Simulation summary

SrCuO6I in P312 / SevenNet-0+D3(BJ) (machine-learned potential) / volume 13.8 Å³ per atom
ordered CdS0.4Se0.6 in R3m / r2SCAN / lattice constant a 4.263 Å / lattice constant c 52.27 Å / density 5.227 g/cm³ / mean distance to the nearest neighbour 2.595 Å